{"compound": "tetragonal Ga3Au5Sr2", "space_group": "P-4m2, tetragonal", "method": "DFT-r2SCAN", "interband part of Im ε(ω) at a photon energy of 3 eV": 7.2, "interband part of Im ε(ω) at a photon energy of 5 eV": 6.7}
{"compound": "monoclinic Ca3AsP", "space_group": "C2/c, monoclinic", "method": "r²SCAN+rVV10", "volume [Å³ per atom]": 28.8}
{"compound": "Ca2BiFeO6", "space_group": "C2/m", "method": "r²SCAN+U", "bulk modulus [GPa]": 151}
{"compound": "hexagonal GaMg14Sb", "space_group": "P-6m2, hexagonal", "method": "DFT-r2SCAN", "unscreened intraband plasma energy [eV]": 4.57, "minimum principal-axis bare plasma energy ħω_p,min [eV]": 4.36, "energy of the lowest plasmon mode [eV]": 11.66, "plasmonic quality factor −ε1/ε2 at 633 nm": 1.6, "αs (opaque sample) [%]": 17, "luminous transmittance of a 10 nm thick film [%]": 17}
{"compound": "GdPdHg", "space_group": "P-62m", "method": "DFT-r2SCAN", "mean Gd Bader volume [Å³]": 18.0, "mean Pd Bader volume [Å³]": 22.6, "mean Hg Bader volume [Å³]": 25.0}
{"compound": "TmNi2B2C", "space_group": "I4/mmm", "method": "DFT-r2SCAN", "optical absorption per unit volume of a small spherical particle in water between 400 and 700 nm [μm²/μm³]": 17, "optical absorption per unit volume of a small spherical particle in water between 700 and 1350 nm [μm²/μm³]": 6.3}
{"compound": "tetragonal CoCdNa2O4", "space_group": "I-4, tetragonal", "method": "DFT-HSE06", "theoretical Eg [eV]": 2.50}
{"compound": "cubic Zn7Co", "space_group": "Fm-3m, cubic", "method": "DFT-r2SCAN", "optical absorption per unit volume of a small spherical particle in water between 400 and 700 nm [μm²/μm³]": 9.6, "optical absorption per unit volume of a small spherical particle in water between 700 and 1350 nm [μm²/μm³]": 3.8}